Calculated properties

Q: What does DD-PBE0 on HSE06 geometries give for a Hf–vacancy defect pair (HfLa–VLa) in hexagonal lanthanum sesquioxide (charge -1, spin 1/2, about C1 symmetry, nucleus: Hf with 6 O at 2.07 to 2.15 Å, part of the defect, 3.37 Å from the atom with the most spin) (remark: this charge is never the stable one; not fully relaxed; the isotropic part lacks core polarization)?
A: The isotropic hyperfine coupling constant of ¹⁷⁷Hf is -12.8 MHz and the ¹⁷⁷Hf anisotropic hyperfine parameter b (A∥ = a + 2b) is 0.83 MHz.

Q: What does r2SCAN give for N on O's site next to a vacancy of Sc in cubic Sc2O3 (Ia-3) (charge -3, C1 symmetry, local vibrational mode: the only one found about its light atoms, mainly a stretch of Sc-N) (remark: its lab check passed, but had no case like this; the defect has a further local mode, which wasn't calculated; may lie within the host's longitudinal optical band)?
A: The isotopic shift in harmonic frequency on replacing the defect's ¹⁴N with ¹⁵N is -5.4 cm⁻¹.

Task: estimate the HSE06 ΔSCF on r²SCAN+rVV10 geometries result for a Zn atom (in C2H5Zn; bonded to C, and to 2 O of the surface) of the adsorbed product of the step O-H* + ZnEt2 → O-ZnEt* + C2H6 on GaAs(110) surface with every topmost Ga capped by one OH and every topmost As by one H (adsorbed at an areal density of 0.74/nm²) (remark: not checked against measurements; the surface is metastable, as it has a lower form; the product may have lower forms).
Answer: Zn 2p3/2 binding energy shift with respect to the Zn atom bonded to 2 C in ZnEt2 vapour -2.24 eV

Task: estimate the HSE06 on r²SCAN geometries result for an O atom (bonded to 1 In and 2 Ga; 3.13 Å from the defect) at an O vacancy (charge 0; the missing O was bonded to 2 In and 1 Ga; nearest metals In at 1.9 Å, In at 2.1 Å, Ga at 2.2 Å, In at 3.6 Å and In at 3.6 Å) in a-InGaO (In:Ga = 2:1) (remark: such values missed their lab check; a learned potential made the glass; it may ionize in a larger cell).
Answer: C_Q(¹⁷O) 6.34 MHz

Task: estimate the HSE06 result for H interstitial near the m-ZrO2(001)/a-SiO2 interface (0.7 Å inside a-SiO2 from interface 1, coordinated by 1 O (q = +1) or 1 Si (q = -1)) (remark: one site in one model; one charge is only metastable; its depth differs with its charge; this method missed its lab check; includes rebonding).
Answer: ε_vert(0→+1) − E_VBM(monoclinic ZrO2) 0.04 eV, structural relaxation energy after vertical charging, q = 0 to q = +1 6.35 eV and ΔQ = (Σ mi ΔR_i²)^½ between charge states +1 and 0 12.6 amu^½ Å

Q: What does RPBE give for a single Ti adatom on Pt(111) under 3% of biaxial tension (remark: the same calculation in r2SCAN+rVV10 missed its lab check on metal adatoms; the program warned about an electronic state)?
A: The ΔE_ads from the free atom (negative = exothermic) is -6.631 eV.

Q: What does r2SCAN give for a N–Nb defect pair (NS–NbW) in 2H-tungsten(IV) sulfide (P63/mmc, hexagonal) (2H polytype, at the measured lattice, charge 0, Cs symmetry, local vibrational mode: the 3rd highest of 5)?
A: The KE(defect N)/KE(mode) is 0.94, the squared amplitude of the normalized mass-weighted eigenvector on a Nb atom 2.04 Å from the defect N is 0.02 and the angle between the c axis and the displacement of the defect N atom is 75 deg.

Task: estimate the HSE06 result for a N–S defect pair (NO–SO) in α-quartz silicon(IV) oxide (charge 0, spin 1/2, about C1 symmetry, nucleus: O with 2 Si at 1.60 to 1.61 Å, 5.37 Å from the atom with the most spin).
Answer: ¹⁷O HFC principal value Aii (lowest in magnitude) -0.92 MHz, ¹⁷O principal hyperfine coupling constant (middle by magnitude) -0.98 MHz, principal component of A(¹⁷O) with the largest absolute value -5.27 MHz and core spin-polarisation contribution to A_iso(¹⁷O) 1.09 MHz

Q: What does r2SCAN give for an In atom (bonded to 5 O; 3.73 Å from the defect) at an O vacancy (charge +2; the missing O was bonded to 3 In and 1 Zn; nearest metals Zn at 2.4 Å, In at 2.4 Å, In at 2.5 Å, In at 2.7 Å and In at 2.9 Å) in a-InGaZnO (In:Ga:Zn = 1:3:6) (remark: not checked against measurements; a learned potential made the glass; includes a lasting rearrangement of the glass; without the cell's charged background, about 0.2 eV higher per unit of positive charge; with the core hole its sign may differ)?
A: The In 1s XPS binding energy shift (initial-state approximation) referenced to the mean of all In sites in the defect-free film is -0.19 eV and the In 1s binding energy shift without final-state effects, relative to the same atom in the absence of the defect is -0.07 eV.

Task: estimate the r²SCAN+rVV10 result for Hf(NMe2)4 adsorbed on bare monoclinic ZrO2(001) (not dissociated, surface concentration 0.93E14 cm-2) (remark: partly dissociated, with a bond stretched by over 18%; the clean slab may have lower forms).
Answer: E_def(surface) 1.17 eV, E_def(adsorbate) 3.05 eV, adsorbate-surface interaction energy E_int at the adsorbed geometry -8.89 eV and nonlocal dispersion contribution to the adsorption energy -1.09 eV

Q: What does HSE06 give for interstitial oxygen near the interface between HfO2 and Si(001) (0.7 Å into the Si from interface 1, the upper (001) face of Si against HfO2, bonded to 2 Hf + 1 Si at charge 0, bonded to 3 Hf at charge -2) (remark: one site in one model; its rebonding leaves an atom further out short of a bond; its depth differs with its charge; this method missed its lab check)?
A: The 29Si isotropic hyperfine interaction at the main spin-bearing atom, charge state -1 is -226.5 MHz.

Q: What does a mean-field microkinetic model on r²SCAN+rVV10//rev-vdW-DF2 (worse than guessing on published processes) give for thermal ALD of Cu on Cu(111) from Cu(hfac)2, then chd (doses: 10 Pa for 2 s then 100 Pa for 10 s, with 5 s purges, chd: 1,3-cyclohexadiene, hfac: hexafluoroacetylacetonate) (remark: this model missed its lab check; the precursor already loosens a ligand as it lands; the model has no sink for the precursor's carbon, so any that stays limits growth; no growth of Cu; that may be false, as this functional puts deposition too far uphill; not yet steady; deposition starts late, within 200 more cycles)?
A: The net Cu gain per ALD cycle at a substrate temperature of 100 °C is 0.072 atoms/nm².

Q: What does DD-r²SCAN give for a Sc–Cu defect pair (Sc_{Hf}–Cu_{i}) in monoclinic hafnium(IV) oxide (P21/c, monoclinic) (total magnetic moment 1 μB for q = -1 and 0 μB for q = -2) (remark: one charge is never the lowest (negative U); such values missed their lab check)?
A: The classical (Franck-Condon) emission energy for radiative electron capture at charge -1 is 0.18 eV and the vertical photoionisation energy for electron release from charge state -2 is 2.17 eV.

Q: What does r²SCAN+rVV10 give for Ge substituting for As (GeAs) in Al4 As1 Sb3 (P-43m, cubic) (alloy with ordered site occupancies)?
A: The Q_Bader(Ge), q = -1 is -2.22 e.

Task: estimate the DD-r²SCAN result for a Be–Mg defect pair (BeGa–MgGa) in monoclinic gallium sesquioxide (lowest-energy configuration for each charge state) (remark: the pair may not be bound; not checked against measurements).
Answer: lowest principal value of the force dipole tensor at defect charge q = -2, Fermi level at the top of the valence band (positive when it dilates the crystal) -5.8 eV, middle of the three eigenvalues of the elastic dipole P, charge state q = -2, Fermi level pinned at the VBM, P > 0 for expansion -4.1 eV and largest principal value of the elastic dipole tensor in charge state -2 with the Fermi level at the VBM (positive for lattice expansion) -2.3 eV

Q: What does RPBE//r²SCAN+rVV10 give for the reaction NMe2* + H* → HNMe2 (ligand's removal by adsorbed hydrogen; following HNMe2 → NMe2* + H*) on unpassivated W(110) surface (periodic surface cell, 1.13 nm²) (remark: not checked against measurements; its electronic state is in doubt)?
A: The E_rxn, adsorbed final state, no desorption is 0.50 eV and the desorption energy of the gaseous product is 0.54 eV.

Task: estimate the r2SCAN result for one Sb atom incorporated in the a-SiC:H network with 42% H (charge q = 0, average of all cells) (remark: the glass is a bond-switching model).
Answer: total magnetic moment in the initial state of migration 1 Bohr magnetons, nearest-neighbour distance of Sb in the initial state of migration 2.03 Å and strain energy of the glass in the initial state of migration 3.30 eV

Q: What does optB88-vdW//rev-vdW-DF2 give for the reaction Ru(C6H6)(chd)* → Ru(cyclo[CCHCHCHCHCH])(chd)* + H* on Al-terminated RuAl(100) precovered with 1.9 CH3CH(CH2)CH3 per nm² (1.61 nm² cell, chd: 1,3-cyclohexadiene) (remark: the same calculation in rev-vdW-DF2 missed its lab check on clean surfaces' barriers; the barrier may be too low, as DFT didn't follow the whole path)?
A: The Ea from the adsorbed reactant is 0.50 eV.

Task: estimate the r²SCAN-D4/SMD//B3LYP-D4 result for the aqueous cleavage of the Ge-O bond of GeF3-OSi(OH)3 (a cluster model of a silicate of Ge) by H2O2 (keeping its O-O bond) (3 further explicit waters, etchant at 1 mol/L, associative path) (remark: this method missed its lab check; the change with temperature is unreliable; counts from a minimum that may not be reached).
Answer: lg(k/s⁻¹) per bond from Eyring theory at 80 °C and c(etchant) = 1 mol/L 6.8

Q: What does r²SCAN+rVV10 give for the etch step (*Ge)(*GeH)GeF2 + H2O(g) → (*Ge)GeF2(OH) + *GeH2 (H2O breaking the Ge-Ge chain bond; once the site has reacted with 1 HF) on Ge(110), with one H on each top Ge atom (1.36 nm² cell)?
A: The length of the newly formed Ge–O bond in the product is 1.78 Å and the length of the newly formed Ge–H bond in the product is 1.53 Å.

Q: What does RPBE + harmonic transition-state theory on rescaled rev-vdW-DF2 geometries and vibrations give for F diffusing outward at the Mo(100) surface (1.3 F/nm², subsurface (≤ 2.15 Å deep) → surface, most stable site of each) (remark: not checked against measurements)?
A: The lg(k/s⁻¹) at 200 °C is 9.3, the lg(k/s⁻¹) at 300 °C is 9.8 and the lg(k/s⁻¹) at 400 °C is 10.2.

Task: estimate the HSE06 result for Mn on Al's site in rhombohedral LaAlO3 (R-3c) (net spin 4 μB at charge 0 and 5 μB at charge -1) (remark: such energies were too low in their lab check).
Answer: classical (Franck-Condon) emission energy for radiative electron capture at charge 0 0.43 eV, vertical photoionisation energy for electron release from charge state -1 3.34 eV, vertical luminescence energy for valence-band hole capture, initial defect charge -1 2.12 eV and vertical optical transition energy for hole ionization at q = 0 5.04 eV

Q: What does LAK with a full core hole on r²SCAN geometries give for an O atom (neighbours Ga at 1.85 Å (which has 5 O), Ga at 2.04 Å (5 O), Zn at 2.05 Å (5 O), In at 2.15 Å (6 O)) in amorphous In-Ga-Zn oxide (In:Ga:Zn = 3:2:1) (defect-free, quenched sample 4, 1 eV broadening, energy scale calibrated to ZnO's measured peak) (remark: not checked against measurements; a learned potential made the glass)?
A: The O K-edge absorption cross section at the 1st of 3 peaks is 1.16 Mb, the σ_peak (O K-edge, 2nd of 3 peaks) is 0.84 Mb and the oxygen K-edge X-ray absorption cross section at peak 3 of 3 is 0.97 Mb.

Q: What does RPBE at r²SCAN's lattice give for a H–H defect pair (H_{i}–H_{i}) in C-type yttrium sesquioxide (charge 0, C1 symmetry, local vibrational mode: the 3rd highest of 6) (remark: the structure may be metastable in r2SCAN)?
A: The harmonic frequency ω is 1111 cm⁻¹.

Task: estimate the ωB97M-V//ωB97X-D3(BJ) result for the gas-phase dissociation TiCl4(py)⁺ → TiCl4⁺ + pyridine (py: pyridine) (remark: not checked against measurements).
Answer: energy of dissociation at 0 K 2.59 eV

Task: estimate the harmonic transition-state theory on rev-vdW-DF2 result for the reaction CH3NC(CH3)N* → CH3CNCH3* + N* on Sc/Si-terminated ScSi(010) (axes c < a < b) (remark: this method missed its lab check on barriers).
Answer: log10 of the backward rate constant in site⁻¹ s⁻¹ at 300 °C and unit coverages 7.6

Q: What does r2SCAN give for interstitial Ar in OsAl (Pm-3m) (most stable site, Ar next to 4 Al and 2 Os, host Os displaced off the lattice sites, Ar taken from Ar gas) (remark: not checked against measurements; the small cell strains the interstitial, raising its energy)?
A: The solution energy without ZPE correction is 12.53 eV and the solution energy E_sol including zero-point energy is 12.58 eV.

Task: estimate the PBEsol on HSE06 geometries result for a B–vacancy defect pair (BMg–VO) in magnesium monoxide (MgO) (Fm-3m, cubic) (charge 0, spin 1/2, about Cs symmetry, nucleus: Mg with 5 O at 2.04 to 2.11 Å, 3.9 Å from the atom with the most spin).
Answer: ²⁵Mg quadrupolar coupling constant CQ 2.24 MHz and Voronoi spin population of the atom 0.100 electrons

Q: What does scalar-relativistic r²SCAN give for the Hf + Hg system (two neutral atoms in free space) (lowest-lying electronic state obtained)?
A: The splitting between the two lowest-energy electron configurations found (R = 1.6 Å) is 0.63 eV, the splitting between the two lowest-energy electron configurations found (R = 1.8 Å) is 0.26 eV, the splitting between the two lowest-energy electron configurations found (R = 2.2 Å) is 0.16 eV, the splitting between the two lowest-energy electron configurations found (R = 2.4 Å) is 0.26 eV, the splitting between the two lowest-energy electron configurations found (R = 2.6 Å) is 0.19 eV and the splitting between the two lowest-energy electron configurations found (R = 2.8 Å) is 0.13 eV.

Q: What does DLPNO-CCSD(T)/CBS//B3LYP-D4 plus ωB97M-V/SMD solvation give for the aqueous cleavage of the Si-Si bond of SiH(NH2)2-SiH3 (a cluster model of silicon-rich nitride) by F⁻ (3 additional explicit water molecules, 1 M etchant, associative mechanism) (remark: this method missed its lab check)?
A: The activation free energy at 25 °C (largest rise from the reactants or any earlier minimum) is 66.5 kJ/mol and the lg(k/s⁻¹) per bond from Eyring theory at 25 °C and c(etchant) = 1 mol/L is 1.1.

Task: estimate the r²SCAN ΔSCF on HSE06 geometries result for a Ge atom (bonded to 1 H at 1.62 Å and 3 Ge at 2.44 Å; bonded to the added H; 3.9 Å into the Ge from the interface) at interstitial H (charge -1; 5.0 Å into the Ge from the interface) in a stack of GeO2 on (001)-oriented Ge (remark: atoms' shifts narrowly missed their lab check; one small model of the interface).
Answer: defect-induced shift in the Ge 2p binding energy of the same atom -0.52 eV

Q: What does r2SCAN give for an In atom (bonded to 5 O; to 6 O without the defect; 2.20 Å from the defect) at an O vacancy (charge +2; the missing O was bonded to 3 In and 1 Zn; nearest metals In at 2.2 Å, In at 2.3 Å, Zn at 2.7 Å, In at 2.7 Å and In at 3.4 Å) in a-InZnO (In:Zn = 5:1) (remark: not checked against measurements; a learned potential made the glass; without the cell's charged background, about 0.2 eV higher per unit of positive charge; with the core hole its sign may differ)?
A: The In 1s XPS binding energy shift (initial-state approximation) referenced to the mean of all In sites in the defect-free film is -0.12 eV and the In 1s binding energy shift without final-state effects, relative to the same atom in the absence of the defect is 0.13 eV.